Calculated properties

Calculations on the recoil ejection of Cl from the surface of Cl-terminated Ge(100)-(2×1) (one Cl per dimer atom) (θ = 25° from the outward normal, φ random over open azimuths, highest atom Cl bound to the surface by 1 Cl-Ge bond, ER = 4.607 eV, 1.28 nm² cell, T = 0 K, one trajectory) with r2SCAN molecular dynamics yield an increase in potential energy at t = 12.36 fs of 0.84 eV, an increase in potential energy at t = 27.53 fs of 1.95 eV, an increase in potential energy at t = 46.31 fs of 2.77 eV, an increase in potential energy at t = 73.13 fs of 3.31 eV and an increase in potential energy at t = 108.07 fs of 3.47 eV.